First-principles data

## ZB AlN containing 4.17% zinc and 4.17% germanium (cation basis), unstressed, disorder represented by a single Al44Zn2Ge2N48 quasirandom cell
LDA results
remark: not checked against measurements
unit-cell parameter a: 4.352 Å

## AlN:B,La (8.33 and 8.33 cat%, respectively), layered hexagonal structure with the layers fixed flat, unstressed, disorder represented by a single Al40B4La4N48 quasirandom cell
r²SCAN+rVV10 results
remark: not checked against measurements
unit-cell parameter a: 3.358 Å
lattice constant c: 4.312 Å

## W-doped rutile TiO2 (2 W on Ti sites and 1 Ti vacancy per 16 formula units), energetically lowest arrangement found, zero-stress geometry, Fmm2, a_rutile ≤ b_rutile (ideal rutile cell)
PBEsol results
remark: not checked against measurements
cell parameter a: 4.618 Å
unit-cell dimension b: 4.618 Å
lattice parameter c: 2.937 Å
unit-cell volume per formula unit (V/Z): 31.31 Å³
maximum absolute deviation of the lattice angles α, β, γ from 90°: 0.4 degrees

## ZB GaN containing 8.33% zinc and 8.33% tin (cation basis), unstressed, disorder represented by a single Ga40Zn4Sn4N48 quasirandom cell
LDA results
remark: not checked against measurements
unit-cell parameter a: 4.499 Å

## polar orthorhombic (Pca21) Hf0.5Zr0.5O2 with Sc on 9.38% of the cation sites and P on 9.38% of the cation sites, stress-free, one quasi-random Hf13Zr13Sc3P3O64 cell
PBEsol results
remark: not checked against measurements
unit-cell parameter a: 5.282 Å
cell length b: 5.002 Å
lattice constant c: 5.047 Å

## rock salt ZnO with Li on 8.33% of the cation sites and B on 8.33% of the cation sites, stress-free, one quasi-random Zn40Li4B4O48 cell
r2SCAN results
remark: not checked against measurements
unit-cell parameter a: 4.268 Å

## layered hexagonal (held flat) AlN with Zn on 8.33% of the cation sites and Ti on 8.33% of the cation sites, clamped to the wurtzite phase's (0001) plane at -1% biaxial strain, one quasi-random Al40Zn4Ti4N48 cell
PBEsol results
remark: not checked against measurements
unit-cell parameter a: 3.113 Å
lattice constant c: 4.515 Å

## layered hexagonal (held flat) Al0.75Sc0.25N with Zr on 6.25% of the cation sites and compensating vacancies on 2.08% of the cation sites, clamped to the wurtzite phase's (0001) plane at -2% biaxial strain, one quasi-random Al32Sc12Zr3N48 cell
LDA results
remark: not checked against measurements
unit-cell parameter a: 3.195 Å
lattice constant c: 4.528 Å

## zinc blende Zn0.67Mg0.33O with Hf on 4.17% of the cation sites and compensating vacancies on 4.17% of the cation sites, stress-free, one quasi-random Zn28Mg16Hf2O48 cell
PBEsol results
remark: not checked against measurements
unit-cell parameter a: 4.552 Å

## perovskite BaZrO3 with 4 Hf for Zr in 8 formula units, one quasi-random cell, stress-free, space group P42/mmc, pseudocubic axes a ≤ b ≤ c
r²SCAN+rVV10 results
remark: not checked against measurements
cell parameter a: 4.180 Å
unit-cell dimension b: 4.180 Å
lattice parameter c: 4.180 Å
unit-cell volume per formula unit (V/Z): 73.02 Å³
avg. ∠M–X–M (X = anion linking MX₆ octahedra): 180.0 degrees

## wurtzite-type ZnS with magnesium substituted on 16.7% of the cation sites, unstressed, disorder represented by a single Zn40Mg8S48 quasirandom cell
HSE06 results
remark: not checked against measurements
unit-cell parameter a: 3.866 Å
lattice constant c: 6.312 Å

## K_Ca–V_O co-doped perovskite CaTiO3 (2 K_Ca and 1 V_O in 8 formula units), configuration: lowest-energy found, stress: none, space group: Pm, axes: pseudocubic (a ≤ b ≤ c)
PBEsol results
remark: not checked against measurements
cell parameter a: 3.822 Å
unit-cell dimension b: 3.828 Å
lattice parameter c: 3.845 Å
unit-cell volume per formula unit (V/Z): 56.26 Å³

## AlN:Ga,Y (12.5 and 12.5 cat%, respectively), layered hexagonal structure with the layers fixed flat, unstressed, disorder represented by a single Al36Ga6Y6N48 quasirandom cell
PBEsol results
remark: not checked against measurements
unit-cell parameter a: 3.397 Å
lattice constant c: 4.322 Å

## GaN:Li,Nb (16.7 and 16.7 cat%, respectively), layered hexagonal structure with the layers fixed flat, unstressed, disorder represented by a single Ga32Li8Nb8N48 quasirandom cell
PBEsol results
remark: not checked against measurements
unit-cell parameter a: 3.380 Å
lattice constant c: 4.590 Å

## B3 (zinc blende) Zn0.67Mg0.33O containing 4.17 at.% substitutional Li (cation-site basis) and 2.08% compensating V_O (O-site basis), unstressed, disorder represented by a single Zn30Mg16Li2O47 quasirandom cell
r2SCAN results
remark: not checked against measurements
unit-cell parameter a: 4.558 Å

## AlN:Zn,Zr (8.33 and 8.33 cat%, respectively), layered hexagonal structure with the layers fixed flat, on a wurtzite-phase (0001) template at +3% epitaxial strain, single quasirandom Al40Zn4Zr4N48 supercell
r²SCAN+rVV10 results
remark: not checked against measurements
unit-cell parameter a: 3.260 Å
lattice constant c: 4.380 Å